DFT results

Task: estimate the PET-MAD-S 1.6 (machine-learned potential) result for orthorhombic HfN₃NbTi (Imm2) (+3% shear deformation between [010] and [100]).
Answer: energy difference ΔE with respect to the unstrained lattice 2.255 meV/atom and shear stress component 2.217 GPa

Task: estimate the SevenNet-l3i5 (machine-learned potential) result for Na2Ag3Cl5 (C2/m) (-1% biaxial strain in the (100) plane).
Answer: energy difference ΔE with respect to the unstrained lattice 0.576 meV/atom and direction-averaged in-plane stress σip (positive for tension) -0.416 GPa

Task: estimate the SevenNet-0 (machine-learned potential) result for Zr3NbC4 (R-3m) (+2.4% uniaxial strain along [1-100], other dimensions held).
Answer: energy difference ΔE with respect to the unstrained lattice 9.236 meV/atom and uniaxial tensile stress (negative in compression) 9.583 GPa

Q: What does PBE+D3(BJ) give for trigonal GaIn₃Se₃Te (P3m1) (+2% strain along [11-20], no Poisson relaxation)?
A: The energy difference ΔE with respect to the unstrained lattice is 2.053 meV/atom and the uniaxial tensile stress (negative in compression) is 1.266 GPa.